Calculations on ordered Hg0.2Zn0.8S0.6Te0.4 [Imm2] with vdW-DF-C09 yield an electron effective mass m* of 0.08 m₀.